Calculated properties

Crystal; Case; Theory; Remark; Gallium-71 quadrupolar coupling C_Q [MHz]; ηQ
InGaZnO4 (amorphous); Ga atom (bonded to 4 O at 1.80 to 1.89 Å) (the lower in coupling of 2 such), defect-free, quenched sample 7; r2SCAN meta-GGA; "such values missed their lab check; a learned potential made the glass"; -26.2; 0.57